DFT results

Within DFT (r2SCAN), Ti in place of Al at the NiAl(110) / 3C-SiC(111) (Si-terminated) coincidence interface (solute at its lowest-energy site, one per 1.16 nm², with SiC strained 1.4% and -0.6% to fit a 10:14 surface-cell match at 10.9° rotation) (remark: an idealized interface, with no sites tried inside the SiC) is found to have a Voronoi cell volume of the Ti solute of 13.6 Å^3.